Simulation summary

* AlN (space group P6₃mc, no. 186), periodically ordered alloy containing 1 Sc_Al per 8 Al lattice sites, B4 parent lattice, cell formula Al₇ScN₈, cell symmetry P3m1, total charge 0, tensile axis [0001], uniaxial stress conditions: DFT-r2SCAN distance between the Al-N neighbours that the load stretches most (at 12.5% tensile strain) 2.165 Å, distance between the Al-N neighbours that the load stretches most (at 15% tensile strain) 2.320 Å, distance between the Al-N neighbours that the load stretches most (at 15.6% tensile strain) 2.381 Å, distance between the Al-N neighbours that the load stretches most (at 16% tensile strain) 2.387 Å